Computed values

With HSE06, we obtain for ZrWCoSi2 in F222 a total magnetic moment per atom of 0.56 μB per atom.